Computed values

compound	system	theory	remark	effective activation energy of defect diffusion, charge state +1, 100 to 400 °C [eV]	base-10 logarithm of the diffusivity prefactor D0 in cm²/s in the +1 charge state, 100–400 °C
a-InGaZnO₄:H_i	N = 168 atoms, sample 5	HSE06 + transition-state theory with r²SCAN prefactors	a learned potential made the glass; the activation energy is too high, to judge by measurements	1.15	-2.1